| Formula | Case | Method | Remark | Result |
|---|---|---|---|---|
| zinc blende AlN co-doped with 16.7% B and 16.7% Lu on the cation sites | zero pressure, one Al32B8Lu8N48 SQS | r2SCAN+rVV10 | - | Bader charge of Al (average) 2.48 e; Bader charge of Lu (average) 1.93 e; Bader charge of B (average) 2.22 e; Bader charge of N (average) -2.35 e |
| gaseous HfCl3(OEt) | name: trichloro(ethoxo)hafnium | G0W0@ωB97X-D3(BJ)//ωB97X-D3(BJ) | not checked against measurements | binding energy of occupied level 13, counted from the highest, with levels of like energy grouped 21.1 eV; binding energy of occupied level 14, counted from the highest, with levels of like energy grouped 24.5 eV; binding energy of occupied level 15, counted from the highest, with levels of like energy grouped 24.6 eV; binding energy of occupied level 16, counted from the highest, with levels of like energy grouped 31.1 eV |